Computed values

Formula  Space group  System  Method  Result  expt.
Na$_2$IrO$_3$  Immm  -  DFT-r2SCAN  site magnetic moment (max.) 0.76 μ_B; magnetization 0.00 T; magnitude of the spin polarization at the Fermi level 0.0 %; FM stabilisation energy against the most favourable competing order -43.9 meV per magnetic atom  Na2IrO3 (C2/m): ordered moment = 0.22 μB (for Ir, zigzag order, neutron diffraction)
AlZrGe$_2$N$_5$  R3m  -  DFT-r2SCAN  atomic volume 11.2 Å³ per atom  -
SnMo$_2$F$_8$  Cm  -  r2SCAN+U  site magnetic moment (max.) 1.74 μ_B; magnetization 0.00 T; FM stabilisation energy against the most favourable competing order -14 meV per magnetic atom  -
Hf3TeSe2S3  Cc  -  r2SCAN+rVV10  computed electronic band gap 0.90 eV  -
Zr$_2$Ta$_3$B$_3$N$_2$  Cmcm  -  DFT-PBE  energy above the convex hull of competing phases 16 meV per atom  -
Zr$_5$Pt$_3$B  P6$_3$/mcm  -  DFT-r2SCAN  formation energy per atom -0.93 eV per atom  -
Ir$_9$Sn$_5$B$_4$  P$\bar{6}$2m  -  DFT-PBE  magnetization M 0.00 Bohr magnetons per atom  -
Ti2Mn2BeZn  C2/m  double counting: fixed, kelvin: 600  PBEsol+DMFT at 600 K with a fixed double counting, paramagnetic  charge gap of the paramagnetic DMFT solution 0.0 eV; DMFT mass enhancement 1/Z 1.8; DMFT Sommerfeld coefficient per mole of formula units 31.3 mJ/(mol K²); maximum persistent local magnetic moment along one axis in the paramagnetic state (DMFT) 1.1 μ_B; maximum instantaneous local moment along a single axis (DMFT) 2.39 μ_B  -